DFT results

ordered Ga0.2Al0.8P [R3m, rhombohedral], (11-20) surface plane, 7.8-Å-thick slab
functional: PBE+D3(BJ)
calculated minimum direct energy gap: 1.600 eV

In3P2As [P3m1, trigonal], (11-20) surface plane, 8.5-Å-thick slab
functional: B3LYP
calculated minimum direct energy gap: 2.069 eV

Al5PAs3Sb [R3m, rhombohedral], (11-20) surface plane, 6.0-Å-thick slab
functional: DFT (LDA)
mean nearest-neighbour (NN) spacing: 2.425 Å
distance between the top and bottom atomic planes of the slab: 4.964 Å
closest atom–atom distance: 2.313 Å

Al4PAs2Sb, (11-20) thin film, ca. 8 Å thick, in the ordered crystal's own setting
functional: PBE0@PBE
calculated bandgap: 2.22 eV